{"compound": "ZnHfSb", "space_group": "P4/nmm", "method": "r²SCAN+SOC", "mean density of states in a window of roughly ±0.2 eV centred on EF [states/eV per atom]": 0.379}
{"compound": "Ti2ZrNi4Sb4", "space_group": "I-42m", "system": "+4.5% shear strain between [100] and [001]", "method": "rev-vdW-DF2", "calculated smallest valence-to-conduction band gap at the same k-point [eV]": 0.948}
{"compound": "AuCd-type IrMo", "method": "RPA@r²SCAN", "remark": "doubtful: it includes the strain energy of another functional's geometry", "heat of formation [eV atom⁻¹]": -0.4}
{"compound": "BiSbTe3", "space_group": "P2_1/m", "method": "r2SCAN meta-GGA", "calculated smallest valence-to-conduction band gap at the same k-point [eV]": 0.852}
{"compound": "ordered Zr0.25Ti0.75Te2", "space_group": "R-3m", "system": "[1-100] axis strained uniaxially by -1%", "method": "DFT-LDA", "mean density of states in a window of roughly ±0.4 eV centred on EF [states/eV per atom]": 0.491}
{"compound": "Te4Sb3AsI4", "space_group": "Cm", "method": "HSE06+D3(BJ)", "calculated band gap [eV]": 1.2}
{"compound": "BaGaTaO5 (barium gallium tantalum oxide)", "space_group": "C2/c", "method": "vdW-DF-cx", "remark": "doubtful: it includes the strain energy of another functional's geometry", "heat of formation [eV atom⁻¹]": -2.8}
{"compound": "Co4GaSn3", "space_group": "Pmmm", "method": "r²SCAN+rVV10", "net magnetization [Bohr magnetons per atom]": 0.4}
{"compound": "Mo-Au compound MoAu5", "space_group": "P2/m", "method": "PBEsol+DMFT", "highest long-lived on-site d-electron moment in the paramagnetic (PM) phase [μB]": 2.472, "largest instantaneous d-shell moment m_inst [μB]": 2.954}
{"compound": "SrNi2As2", "space_group": "I4/mmm", "system": "-1.5% biaxial strain in the (100) plane", "method": "r2SCAN meta-GGA", "mean density of states in a window of roughly ±0.2 eV centred on EF [states/eV per atom]": 0.610, "elastic strain energy [meV atom⁻¹]": 3.382, "average in-plane stress (tensile positive) [GPa]": -2.214}
{"compound": "H2InIBr4", "space_group": "P1", "method": "r²SCAN+D3(BJ)", "maximum zone-centre vibrational frequency of the computational cell [cm-1]": 2144, "alloy formation enthalpy from the P1 parent compounds H2InI5 and H2InBr5 [meV atom⁻¹]": 11.89}
{"compound": "Sr3PtO4 (strontium platinum oxide)", "space_group": "I4/mmm", "method": "HSE06 hybrid DFT", "mean atomic volume [A^3/atom]": 16}
{"compound": "Mn2Ge", "space_group": "P63/mmc", "system": "+4.5% shear strain between [0001] and [11-20]", "method": "r2SCAN meta-GGA", "net magnetization [Bohr magnetons per atom]": 2.1}
{"compound": "Ag2CdPbTe4", "space_group": "I-42m", "method": "HSEsol", "mean atomic volume [A^3/atom]": 33}
{"compound": "CsNaTe (cesium sodium telluride)", "space_group": "P-6m2", "method": "DFT (PBEsol)", "electron effective mass m* [mₑ]": 0.23}
{"compound": "ordered Cd0.5Hg0.5Sb2S4", "space_group": "C2/m", "method": "rVV10", "bulk elastic modulus [GPa]": 33}